Calculated properties

| formula | symmetry | theory | calculated widest gap near the Fermi level [eV] | calculated gap between filled and empty levels [eV] |
|---|---|---|---|---|
| tetragonal SrClBr | P4/nmm | evGW0@r²SCAN | 6.451 | 6.451 |